Calculated properties

r2SCAN+U predicts that ordered W₀.₅Mo₀.₅O₂ [No. 26] has a bulk modulus K of 109 GPa. r2SCAN+U gives LiFe₅O₄F₈ [No. 65] a bulk modulus K of 131 GPa.